Calculated properties

Within DFT-r2SCAN, tetragonal O10Sn4Ti(110) surface [P-42_1m] is found to have a surface energy per unit area of 1.13 J m⁻².
tetragonal AgBaTe2(111) surface [P4/nmm] was studied in DFT-r2SCAN (remark: perhaps lowered by a distortion), where its surface energy per unit area equals 0.38 J m⁻².
μ-Nb6Ni7(0001) surface was studied in DFT-r2SCAN, where its surface energy per unit area equals 2.32 J m⁻².
Within DFT-r2SCAN, orthorhombic HfOZr2(113) surface [Pnna] is found to have a surface energy per unit area of 1.89 J m⁻².